Calculated properties

Q: What does r2SCAN meta-GGA give for the (100) surface of CrCoSi (Pnma) (ending in Cr over Co)?
A: The vacuum work function is 3.91 eV.

Task: estimate the r²SCAN with HSE06 band edges result for Cd on Zn's site in CdZn7Se8 (F-43m) (site 4b at 0.5 0.5 0.5, in the growth that favours it most).
Answer: E_form at the VBM (q = 0) 0.00 eV